First-principles data

reaction CF3COOH(g) → CF2C(O)OH(g) + F(g), parent molecule: trifluoroacetic acid | r2SCAN-D4//ωB97X-D3(BJ) (remark: not checked against measurements) | BDE at 0 K: 4.82 eV
F-43m SiGe host with gallium incorporated at 3.12% of the silicon lattice positions (7.3×10²⁰ cm⁻³), chemically ordered alloy, periodic neutral impurities, r2SCAN lattice of the undoped host, spin-orbit coupling neglected | TASK on r2SCAN geometries (remark: the same calculation in HSE06 missed its lab check) | computed Δ(EC − EV) on doping for the host-like band edges: -0.058 eV
elementary step Rh(C2H5)F5* + * → Rh(C2H4)F5* + H* on Rh(111) | RPBE//rev-vdW-DF2 (remark: further bonds break past the saddle) | activation energy from the adsorbed reactant: 1.27 eV
O vacancy near the interface of SiO2 on the polar faces of GaN, a-SiO2/GaN(0001) Ga-face, interface 1, 3.6 Å into the a-SiO2, site bonded to 2 Si, EF = E_VBM(GaN), O2 molecule reference | HSE06 hybrid DFT (remark: one site in one model; not checked against measurements) | E^f (q = 0): 6.01 eV